Simulation summary

delafossite AgAlO2 [R-3m] | r2SCAN | frequency of the most intense Raman mode: 712 1/cm | area percentage of the strongest Raman peak: 95 | scattering efficiency per unit path length and solid angle of the strongest Raman peak: 530 ×10⁻⁹ per cm per sr | summed Raman efficiency ΣS_i (all peaks): 560 ×10⁻⁹ per cm per sr | average ion-clamped dielectric constant: 5.31
tetragonal spinel LiZnNbO4 [P4322] | r2SCAN | frequency of the most intense Raman mode: 810 1/cm | area percentage of the strongest Raman peak: 30 | scattering efficiency per unit path length and solid angle of the strongest Raman peak: 340 ×10⁻⁹ per cm per sr | summed Raman efficiency ΣS_i (all peaks): 1200 ×10⁻⁹ per cm per sr | average ion-clamped dielectric constant: 4.22
6H-CdI2 [P3m1] | r2SCAN+rVV10 and r2SCAN | frequency of the most intense Raman mode: 112 1/cm | area percentage of the strongest Raman peak: 83 | scattering efficiency per unit path length and solid angle of the strongest Raman peak: 1800 ×10⁻⁹ per cm per sr | summed Raman efficiency ΣS_i (all peaks): 2100 ×10⁻⁹ per cm per sr | average ion-clamped dielectric constant: 4.83; vs experiment: CdI2 (phase not stated): electronic permittivity 4.3 (along c, infrared reflectivity)
monoclinic Sr2Al2GeO7 [P21] | r2SCAN | frequency of the most intense Raman mode: 570 1/cm | area percentage of the strongest Raman peak: 33 | scattering efficiency per unit path length and solid angle of the strongest Raman peak: 44 ×10⁻⁹ per cm per sr | summed Raman efficiency ΣS_i (all peaks): 130 ×10⁻⁹ per cm per sr | average ion-clamped dielectric constant: 2.89